Cs3Ag2Cl3Br2 [Fmmm, #69], Se incorporated on the Cl sublattice (next to 6 Cs), 1 in 9; vdW-DF2 (remark: doubtful); calculated maximum bandgap in the neighbourhood of the Fermi energy 1.501 eV; calculated energy of the lowest unoccupied state relative to the highest occupied state 0.000 eV
titanite-type CaAlSiO4F, Ni incorporated on the Al sublattice, 1 in 6; HSE (remark: doubtful); calculated maximum bandgap in the neighbourhood of the Fermi energy 2.870 eV
ordered W0.75Mo0.25Se1.75Te0.25 [Pm, #6], neutral Te-on-Se antisite (site 6 of 7), 24-atom cell; HSE06+D3(BJ); calculated maximum bandgap in the neighbourhood of the Fermi energy 1.357 eV; calculated energy of the lowest unoccupied state relative to the highest occupied state 1.357 eV
SnB2TiO6 [R-3, #148], Hf incorporated on the Ti sublattice, 1 in 4; r²SCAN; calculated maximum bandgap in the neighbourhood of the Fermi energy 2.208 eV; calculated energy of the lowest unoccupied state relative to the highest occupied state 2.208 eV
wolframite-type InNbO4, Al incorporated on the In sublattice, 12.5% Al; r2SCAN+D3(BJ) (remark: doubtful: the cell isn't fully relaxed); calculated maximum bandgap in the neighbourhood of the Fermi energy 3.782 eV; calculated energy of the lowest unoccupied state relative to the highest occupied state 3.782 eV
cesium lithium rhodium chloride (Cs2LiRhCl6) [P-3m1, #164]; sX-LDA; calculated maximum bandgap in the neighbourhood of the Fermi energy 3.634 eV; calculated energy of the lowest unoccupied state relative to the highest occupied state 3.634 eV
Ga2Al3P4Sb [Imm2]; HSE; calculated maximum bandgap in the neighbourhood of the Fermi energy 1.374 eV; calculated energy of the lowest unoccupied state relative to the highest occupied state 1.374 eV
Cd4Zn2S5Se [P3m1, #156]; HSE; calculated maximum bandgap in the neighbourhood of the Fermi energy 1.683 eV; calculated energy of the lowest unoccupied state relative to the highest occupied state 1.683 eV